r2SCAN with HSE06 band edges gives phosphorus on the silicon site (PSi) in monoclinic zinc metasilicate pyroxene (at the allowed chemical potentials that minimize its formation energy) a defect formation energy at mid-gap of -0.53 eV.